Calculated properties

We ran r2SCAN+rVV10 on the (010) facet of C12H8N4S4Zn in C2/c, monoclinic (top layer 2 S (out of C2H2S2), then 2 C (out of C2H2), 2 N (out of ZnN2), 2 S, Zn (out of ZnN2), 2 H, 2 H (out of C2H2), 2 C, 2 C, 2 N, 2 C, C2H2 (out of C2H2S2) and 2 H, from the bulk band edges) and found that its E_vac − E_VBM is 7.07 eV.